ZnTe (F-43m), Sn on Zn's site, in its lowest form at each charge by DFT (r2SCAN) (remark: not checked against measurements) → elastic dipole P at charge +1, Fermi level at the valence band maximum, with Pij = P δij (positive for expansion of the host) 8.2 eV